O_i near the SiO₂/4H-SiC interface on the polar c-plane faces, 0.3 Å into the 4H-SiC from interface 1, the Si face, (0001), of 4H-SiC against SiO2, bonded to 1 C + 1 Si at charge 0, bonded to 4 Si at charge -2 by DFT-HSE06 (remark: one site in one model; a metastable level; its depth differs with its charge; this method missed its lab check) → thermodynamic transition level ε(-1/-2) relative to the 4H-SiC valence band maximum 1.06 eV, -1/-2 transition level below the CBM of 4H-SiC 2.08 eV, E(-1/-2) − E_V, with E_V of amorphous SiO₂ 3.24 eV, energy from the -1/-2 transition level up to the amorphous SiO₂ CBM 4.23 eV
extra Cl atom at the dangling bond of a C atom bound to three Si atoms in the vicinity of the Al₂O₃/4H-SiC(0001) interface, 1.0 Å into the 4H-SiC from interface 2, the C face, (000-1), of 4H-SiC against Al2O3 by DFT-HSE06 (remark: one site in one model; a metastable level; a lower structure may be missing; includes a wider rearrangement of the stack; involves a charge that breaks a bond of the interface's own; the carrier is trapped on other atoms nearby; this method missed its lab check) → thermodynamic transition level ε(0/-2) relative to the 4H-SiC valence band maximum 1.00 eV, thermodynamic transition level ε(-1/-2) relative to the 4H-SiC valence band maximum 0.42 eV